Q: What does PBEsol ΔSCF on r²SCAN+rVV10 geometries give for a C atom (bonded to H and 2 C) of intact adsorbed NiCp2 on clean RuAl(110) (adsorbed at a surface density of 1.00 × 10¹⁴ per cm²) (remark: not checked against measurements; partly dissociated, with a bond stretched by over 18%)?
A: The C 1s BE shift from C with 4 bonded H neighbors in CH4 vapor (WF of the adsorbate-free surface added) is -2.40 eV.

Q: What does HISS give for a complex of Li substituting for Ga and a H interstitial defect in β-gallium oxide (Ga site type: 4 × O at mean 1.84 Å, spin polarization 2 μB at q = +1 and 1 μB at q = 0) (remark: this method missed its lab check)?
A: The (+/0) thermodynamic transition level above the valence band edge is 1.64 eV and the (+/0) thermodynamic transition level below the conduction band edge is 3.75 eV.

Q: What does PBEsol ΔSCF on HSE06 geometries give for an In atom (bonded to 5 O at 2.09 to 2.33 Å; 3.8 Å from the defect's centre; 4.1 Å into the amorphous InGaZn4O7 from the interface) at a Zn vacancy with added H (charge +2; spin moment 1 μB; 2.5 Å into the amorphous InGaZn4O7 from the interface) in a stack of amorphous HfO2 on amorphous InGaZn4O7 (remark: atoms' shifts narrowly missed their lab check; one small model of the interface; the mean of any spin-split line; includes a wider rearrangement of the stack; atoms move off their sites; the passivant doesn't stay bonded at the defect)?
A: The In 3d core-level shift relative to the same atom in the defect-free structure is -0.15 eV.

Task: estimate the r²SCAN+rVV10 result for an S-vacancy–2H complex near the interface of an amorphous HfO2 overlayer on monolayer WS2 (at a depth of 1.5 Å in single-layer WS2 from interface 1) (remark: one site in one model; the passivant doesn't stay bonded at the defect; its depth differs with its charge; not checked against measurements).
Answer: binding energy (positive if bound) relative to 2 separate atoms of interstitial H 0.4 Å into the monolayer WS2 (Fermi level at the VBM of monolayer WS2) -0.22 eV and binding energy (positive if bound) relative to 2 separate atoms of interstitial H 0.4 Å into the monolayer WS2 (Fermi level at mid-gap of monolayer WS2) -0.22 eV